Computed values

| compound | space group | functional | remark | E_a(H₂O(g) dissociative adsorption, r2SCAN) [eV] |
|---|---|---|---|---|
| HfBe₂ (101̄1) surface | P6/mmm | DFT (r2SCAN) | on (10−11), with the saddle 0.77 eV below the gas | 0.00 |